DFT results

At the harmonic transition-state theory on RPBE//rev-vdW-DF2 level, CCCHC(O)CO* dissociation to CCCHC(C)O* + O* at the (100) surface of rhodium shows a log10 of the forward rate constant in s⁻¹ (200 °C) of 0.7, a log10 of the forward rate constant in s⁻¹ (300 °C) of 2.8, a log10 of the forward rate constant in s⁻¹ (400 °C) of 4.3 and a log10 of the backward rate constant in s⁻¹ (300 °C, per site at unit coverages) of 3.9.

According to rev-vdW-DF2//r2SCAN+rVV10, O2 adsorbed on fluorinated bixbyite In2O3(111), with 10.1 F per nm² (coverage 0.56 per nm², intact) (remark: not checked against measurements; one of several forms of this termination) has an adsorption energy (negative if bound) of -0.18 eV.